Computed values

Within r2SCAN+U, rubidium potassium chromium fluoride (RbK2CrF8) in No. 10 is found to have a mean Bader effective charge QB of Rb of 0.94 e, a mean Bader effective charge QB of K of 0.90 e, a mean Bader effective charge QB of Cr of 2.32 e and a mean Bader effective charge QB of F of -0.63 e.